First-principles data

1. dissociation of adsorbed AlClI3 into AlClI2* and I* on Al-terminated ZrAl3(110) (D0₂₃ structure): optB88-vdW//rev-vdW-DF2 (remark: this method puts whole depositions too far uphill) energy change of the surface reaction, each species adsorbed on its own -1.16 eV
2. V_O near the SiO2/Si0.75Ge0.25(110) interface, Si0.75Ge0.25 strained to Si, 0.1 Å into the Si0.75Ge0.25 from interface 1, total charge +1, reaction: Si-H-Si → Si-Si + H on a nearby anion: HISS (remark: one path at one site in one model; the products have a lower arrangement; not checked against measurements) reverse energy barrier 1.77 eV, ΔE_rxn 0.35 eV
3. the reaction HCHO* → CH2* + O* on Mo(110) precovered with 1.7 C6H6 per nm², 1.75 nm² cell: RPBE//rev-vdW-DF2 (remark: the clean surface's cell may differ in width) change in transition-state energy from the clean surface, with both energies relative to the gas 0.24 eV
4. interstitial N at the coherent interface of C54 TiSi2(001) with O-terminated α-quartz SiO2(0001), one solute atom per 0.59 nm², matched at 1:1 surface cells, rotated by 0.1°, SiO2 strained by -2.9% and -3.4%, with a the shortest axis and c the longest: DFT (r2SCAN) (remark: this method missed its lab check; an idealized interface, with no sites tried inside the SiO2; the host has moments that may be an artifact; the conductor would break within itself first; the fracture surfaces are metastable; the bare oxygen-rich face may have a lower form) Rice-Wang strengthening energy per solute atom (positive = strengthening, negative = embrittling), solute remaining on the TiSi2 surface -0.14 eV, solute-induced change in the work of separation per unit area, with the solute left on the TiSi2 fracture surface -0.04 J/m2
5. first transition state in the aqueous cleavage of the Si-O bond of Si(OSi(OH)3)2(OH)-OSi(OH)3 (a cluster model of SiO2) by water (helped by H3PO4), 3 further explicit waters, etchant at 1 mol/L, associative path; at this point: Si-O forms: B3LYP-D4/C-PCM Si–O distance to the leaving group 1.720 Å, magnitude of the imaginary vibrational frequency 110 cm^-1, interatomic distance r(Si-O) for the developing bond 2.253 Å, attack angle relative to the bond to the leaving group 178 °
6. amorphous GaZnO_x (Ga/Zn = 1/5), O atom (bonded to 1 Ga and 3 Zn at 1.88 to 2.08 Å) (the higher in coupling of 2 such), non-defective cell, melt-quench realization 5: LAK on r²SCAN geometries (remark: such values missed their lab check; a learned potential made the glass) ¹⁷O quadrupolar coupling constant C_Q 2.19 MHz
7. amorphous GaZnO_x (Ga/Zn = 2/1), Zn atom (bonded to 4 O; 3.95 Å from the defect) at an O vacancy (charge +2; the missing O was bonded to 2 Ga and 1 Zn; nearest metals Ga at 2.1 Å, Zn at 2.1 Å, Ga at 2.5 Å, Zn at 2.8 Å and Ga at 3.1 Å): DFT (r2SCAN) (remark: such values missed their lab check; a learned potential made the glass; includes a lasting rearrangement of the glass) ⁶⁷Zn quadrupolar coupling constant C_Q -19.2 MHz, asymmetry ηQ of the quadrupole coupling tensor 0.89
8. a free-standing (111) film of 5 cation layers cut from polar orthorhombic (Pca21) ZrO2, polar axis c, with 1 HCl taken up on each face per 46 Å² cell: r²SCAN+rVV10 (remark: not checked against measurements; includes the effect of the field from its faces' net charge; it may have no barrier to the lower form; only metastable) E − E_min (E_min: lowest energy found for this film) 16 meV per cation
9. β-silicon nitride [#176], pair made of H in an interstitial position and a substitutional Ge impurity at the Si site, total magnetic moment 1 μB for q = -2 and 0 μB for q = -3, metastable configuration at q = -3: hybrid DFT (HSE06) (remark: it has rearranged away from the named sites; one charge is never the lowest (negative U); the pair isn't bound at some charges; such barriers missed their lab check, and real ones can be far lower) classical barrier for electron capture at charge state -2 (configuration-coordinate diagram) 0.27 eV, Marcus barrier for conduction-band electron capture by the -2 charge state 0.25 eV
10. Mg-Ta co-doped m-HfO2 (P21/c), 6.25 cat% Mg and 12.5 cat% Ta, cell and ions relaxed to zero stress, single Hf26Ta4Mg2O64 SQS cell: HSE06 on r²SCAN+rVV10 geometries (remark: not checked against measurements) theoretical band gap (counting any defect levels) 5.17 eV
11. bulk GaP (F-43m) in which 3.12% of the phosphorus sites are occupied by sulfur (impurity density 7.7×10²⁰ cm⁻³), neutral dopants in a periodic supercell, undoped r2SCAN lattice parameters: DFT (r2SCAN) (remark: not checked against measurements; rough, as the carriers share unlike valleys) direction-averaged linear strain of the lattice at zero stress 0.008 %, linear lattice dilation per unit dopant density 0.10 Å3, theoretical band gap change due to dopant-induced lattice strain alone 0.000 eV
12. amorphous In-Ga-Zn oxide (In:Ga:Zn = 1:3:2), O atom (neighbours Ga at 1.86 Å (which has 4 O), Ga at 1.92 Å (5 O), In at 2.13 Å (5 O)), defect-free, quenched sample 7, 1 eV broadening, energy scale calibrated to ZnO's measured peak: LAK with a full core hole on r²SCAN geometries (remark: not checked against measurements; a learned potential made the glass) X-ray absorption cross section at the single peak of the oxygen K edge 1.60 Mb